- Na2SrO2 (space group P-3m1, trigonal): r2SCAN bulk elastic modulus 69 GPa
- ZnBe2O3 (space group Imm2): r2SCAN bulk elastic modulus 194 GPa
- LuCuS2 (space group P3m1): r2SCAN bulk elastic modulus 84 GPa
- TiFeRuSi (space group F-43m, cubic): r2SCAN bulk elastic modulus 254 GPa